DFT results

Compound  System  Functional  Remark  Result
P_Ge near the GeO₂/Ge(001) interface  d_int = 3.6 Å (in Ge, from interface #1)  HSE06  one site in one model; this method missed its lab check  (+1/-1) charge transition level above the Ge VBM 0.54 eV
vacant O site near the junction of HfO₂ with the (001) surface of Ge  0.4 Å into the amorphous HfO2 from interface 1, the upper (001) face of Ge against HfO2, at a site bonded to 2 Ge + 1 Hf  HISS  one site in one model; a metastable level in HSE06; includes a wider rearrangement of the stack; the same calculation in HSE06 missed its lab check  (-1/-2) charge transition level above the Ge VBM 0.86 eV